Calculated properties

r2SCAN with independent particles and HSE06's gap, at long wavelengths run on Al3CaLiN4 (I41/a) finished: zero-frequency birefringence at the independent-particle level = 0.045, index of refraction n(λ → ∞) at the independent-particle level = 2.08
DFT (r2SCAN) run on CoMo2P3 (P63/mmc) finished: average volume per atom = 13.5 A^3/atom